First-principles data

[LAK on r2SCAN geometries] low-density a-InGaZnO₄ model with ρ = 4.75 g·cm⁻³, O atom (bonded to 2 In and 1 Ga; to 3 In and 1 Ga without the defect; 2.69 Å from the defect) at an O vacancy holding two H (charge 0; as two H on metals; the missing O was bonded to 2 In and 1 Ga; nearest metals Ga at 1.9 Å, In at 2.3 Å, In at 2.3 Å, In at 3.5 Å and Zn at 4.0 Å) (remark: such values missed their lab check; a learned potential made the glass): nuclear quadrupole coupling constant C_Q of ¹⁷O = 3.84 MHz